a free-standing (001) film of 6 cation layers cut from monoclinic (P21/c) HfO2, 2×1 cell, bare, doped with 1 Nb for Hf and 1 N for O per 53 Å² cell, dopants in the outermost cation layer | PBEsol on r2SCAN+rVV10 geometries (remark: not checked against measurements) | solution energy of Nb taking up monoclinic NbON and giving off monoclinic HfO₂: -0.256 eV per Nb | doping-induced change in the vacuum level difference (dopant-side surface minus opposite surface): -0.02 eV